First-principles data

Within ωB97M-V/SMD//B3LYP-D4 with no outer waters, [Cu(HO2)(OH)(H2O)3](aq) (square pyramidal, doublet, ligand bound by 1 O, protonated at O; ligand, in any protonation state: peroxide) is found to have a WBI between Cu and the ligand's donor O of 0.30, a WBI of the Cu–O(hydroxide) bond of 0.32, a minimum copper–water Wiberg bond index of 0.05 and a maximum Cu–OH₂ Wiberg bond index of 0.15.

Within ωB97M-V/SMD//B3LYP-D4 with no outer waters, aqueous [Cu(NO3)(H2O)5]⁺ (octahedral, doublet, ligand bound by 1 O; ligand, in any protonation state: nitrate) is found to have a WBI between Cu and the ligand's donor O of 0.19, a minimum copper–water Wiberg bond index of 0.07 and a maximum Cu–OH₂ Wiberg bond index of 0.20.

Within ωB97M-V/SMD//B3LYP-D4 with no outer waters, [Cu(NO3)2(H2O)2]⁻(aq) (tetrahedral, singlet, ligand bound by 2 O; ligand, in any protonation state: nitrate) is found to have a WBI between Cu and the ligand's donor O of 0.12 and a Wiberg bond order between Cu and coordinated water of 0.10.

Within ωB97M-V/SMD//B3LYP-D4 with no outer waters, aqueous [Cu(NO3)2(H2O)4] (octahedral, doublet, ligand bound by 2 O; ligand, in any protonation state: nitrate) is found to have a WBI between Cu and the ligand's donor O of 0.18, a minimum copper–water Wiberg bond index of 0.07 and a maximum Cu–OH₂ Wiberg bond index of 0.19.